[ωB97X-D3(BJ)] gaseous NiMe2(tmeda)⁺, doublet, cation of: dimethyl(tetramethylethylenediamine)nickel: shortest Ni–C bond length (central atom to ligand) = 1.897 Å, maximum centre-to-ligand Ni–C distance = 1.914 Å, shortest Ni–N bond length (central atom to ligand) = 2.064 Å, maximum centre-to-ligand Ni–N distance = 2.074 Å, θ_C-Ni-C = 83 deg, minimum bond angle θ(C–Ni–N) = 101 deg